Compound	Symmetry	Case	Functional	Remark	Result
reactant complex of the gas-phase oxidative addition Rh(acac) + SiH2Cl2 → RhH(SiHCl2)(acac)	-	triplet; acac: acetylacetonate	ωB97X-D3(BJ)	a ground state's spin is unsure	entropy at 298 K and 1 bar relative to the separated reactants -167.3 J/(mol K)
In-Ga-Zn oxide (amorphous, 2:2:1 metal atomic ratio)	-	O atom (bonded to 3 In and 1 Ga; 3.09 Å from the defect) at interstitial H (charge -1; as a hydroxyl; nearest metals Ga at 2.6 Å, In at 2.6 Å, Ga at 2.6 Å, In at 2.7 Å and Ga at 3.1 Å)	r2SCAN	such values missed their lab check; a learned potential made the glass; it may ionize in a larger cell; metals trap two of the electrons, and in HSE06 such forms are almost never as stable as charge +1	quadrupole coupling C_Q of ¹⁷O 2.44 MHz; field-gradient asymmetry η 0.66
AlScAg₂	Fm-3m, No. 225	-	PBEsol + Boltzmann transport with electron-phonon scattering	the same calculation in r2SCAN missed its lab check	phonon-limited resistivity at 295 K 17.8 μΩ cm; electron mean free path at 295 K, as ρλ over the phonon-limited resistivity 7.64 nm
NiAl(110) with 4.3 Cl per nm² on its terrace	-	etch step *AlCl + *Cl → AlCl2(g) (the Al is an adatom, and takes Cl from the terrace), 0.92 nm² cell	r2SCAN+rVV10	not checked against measurements; a higher saddle may lie on the way	activation barrier 0.13 eV; reverse barrier (from the adsorbed products) 0.51 eV
the reaction CH3C(C)O* → CH3CC* + O* on Cu(111)	-	-	RPBE//rev-vdW-DF2	not checked against measurements	reaction energy (each species adsorbed separately) 0.43 eV
In-Ga-Zn oxide (amorphous, 4:2:3 metal atomic ratio)	-	O atom (bonded to 1 In and 2 Zn; to 1 In and 3 Zn without the defect; 3.32 Å from the defect) at an O vacancy (charge +2; the missing O was bonded to 1 In, 1 Ga and 1 Zn; nearest metals Zn at 2.0 Å, Ga at 2.5 Å, In at 2.5 Å, Zn at 3.2 Å and Ga at 3.6 Å)	r2SCAN	such values missed their lab check; a learned potential made the glass; the sign means little, as η is near 1	quadrupole coupling C_Q of ¹⁷O 3.72 MHz; field-gradient asymmetry η 0.97
reaction Al(CH3CH(CH2)CH3)* → Al* + CH3CH(CH2)CH3* on Al/Sc-terminated Al3Sc(111) precovered with 13.8 Al per nm²	-	slab cell with a surface area of 1.16 nm²	rev-vdW-DF2	this method puts whole depositions too far uphill	reaction energy (each species adsorbed separately) 0.40 eV
B + Cd system (two neutral atoms in free space)	-	head-on approach along the lowest potential curve found, at the stated c.m. energy	scalar-relativistic Hartree-Fock	not checked against measurements	distance of closest approach (at 1000 eV) 0.3921 Å; distance of closest approach (at 3000 eV) 0.2493 Å